DFT results

At the PBEsol level, a (11-20) surface slab of K₂CuCoH₆ (around 11 Å in thickness, indices relative to the ordered structure's axes, outermost H exchanged for F) shows a thickness between the outermost atoms of 10.69 Å and a nearest-neighbour separation between a substitutional atom and the host film of 1.929 Å.

According to PBEsol, a (100) surface slab of RbCuF₃ (~12 Å thick, outermost F replaced by H) has a thickness between the outermost atoms of 11.35 Å and a nearest-neighbour separation between a substitutional atom and the host film of 1.485 Å.

At the r2SCAN level, a neutral Hf vacancy (4-fold site) in a sheet of Hf2S3Te (36-atom cell) shows a thickness between the outermost atoms of 3.657 Å, an average outward movement of the atoms coordinating the defect site of 0.175 Å and a max. displacement of host atoms of 0.443 Å.

According to r2SCAN, a neutral O vacancy in a sheet of ReOF2 (32-atom cell) has a thickness between the outermost atoms of 4.613 Å, an average outward movement of the atoms coordinating the defect site of 0.132 Å and a max. displacement of host atoms of 0.671 Å.